| compound | space group | case | functional | remark | result |
|---|---|---|---|---|---|
| La4Ag3Cu | P4/mmm | - | r2SCAN | - | lattice constant a 3.761 Å; lattice constant c 15.18 Å; density 7.290 g/cm³; mean distance to the nearest neighbour 3.245 Å; shortest distance between two atoms 3.172 Å |
| Cu₄AgU | No. 216 | substitutional In impurity at the Ag site, In doping level: 12.5% | PBEsol | not the ground state | lattice constant a 7.056 Å; mean distance from the doped site to its 16 nearest neighbours 2.983 Å; change in volume per atom 0.933 % |
| Nb₆Mg₃O₁₁ | No. 164 | substitutional Rh impurity at the Mg site (4-fold site), sublattice concentration 1/6 | r2SCAN | - | lattice constant a 6.068 Å; lattice constant c 7.510 Å; mean distance from the doped site to its 4 nearest neighbours 2.112 Å; change in volume per atom 1.220 % |
| Sn₄Pb₂S₃Se₃ | No. 10 | substitutional Ga impurity at the Sn site (site 1 of 2), sublattice concentration 1/8 | PBEsol | - | lattice constant a 7.173 Å; lattice constant b 4.116 Å; lattice constant c 10.22 Å; mean distance from the doped site to its 6 nearest neighbours 2.891 Å; change in volume per atom -1.693 % |
| V2FeGa | Ama2 | - | PBEsol | - | lattice constant a 4.553 Å; lattice constant b 6.558 Å; lattice constant c 6.518 Å; density 7.762 g/cm³; mean distance to the nearest neighbour 2.337 Å; shortest distance between two atoms 2.268 Å |
| orthorhombic CuSrO₂ | - | substitutional W impurity at the Cu site, sublattice concentration 1/8 | r2SCAN | - | lattice constant a 3.625 Å; lattice constant b 16.11 Å; lattice constant c 4.051 Å; mean distance from the doped site to its 4 nearest neighbours 1.874 Å; change in volume per atom 3.710 % |
| MoW₉Si₁₇ | No. 5 | - | r2SCAN | - | lattice constant a 13.88 Å; lattice constant b 8.024 Å; lattice constant c 8.076 Å |
| Rb₂Cs₂OBr₂ | No. 139 | substitutional S impurity at the O site, sublattice concentration 1/5 | r2SCAN | - | lattice constant a 5.627 Å; lattice constant c 18.18 Å; mean distance from the doped site to its 6 nearest neighbours 3.097 Å; change in volume per atom 5.253 % |
| GaIn₅P₃As₃ | No. 6 | - | r2SCAN | - | lattice constant a 7.270 Å; lattice constant b 4.189 Å; lattice constant c 10.28 Å |
| Sn₅Ge₂Si₅ | No. 156 | substitutional Al impurity at the Si site (site 5 of 5), sublattice concentration 1/15 | r2SCAN | - | lattice constant a 4.190 Å; lattice constant c 20.93 Å; mean distance from the doped site to its 4 nearest neighbours 2.599 Å; change in volume per atom 0.338 % |
| Zn₂Pd₅La₂ | No. 123 | substitutional Sr impurity at the La site (16-fold site), sublattice concentration 1/8 | r2SCAN | - | lattice constant a 4.261 Å; lattice constant c 9.371 Å; mean distance from the doped site to its 16 nearest neighbours 3.316 Å; change in volume per atom 0.102 % |
| GaNi₂Ti₂ | No. 127 | - | r2SCAN | - | lattice constant a 6.705 Å; lattice constant c 3.036 Å; density 6.883 g/cm³; mean distance to the nearest neighbour 2.474 Å; shortest distance between two atoms 2.427 Å |